Computed values

[r2SCAN+rVV10] cristobalite-like germanium(IV) selenide (I-42d, No. 122): ΔEf = -0.3 eV atom⁻¹ [measured: GeSe2 (phase not stated): formation enthalpy -93.2 kJ/mol (298.15 K)]
[r2SCAN meta-GGA] ZnAc2O4 (Cmce): ρ_calc = 9.24 g/cm³, signed distance to the hull of all other phases (positive above) = 20 meV per atom, energy of cohesion = 5.86 eV atom⁻¹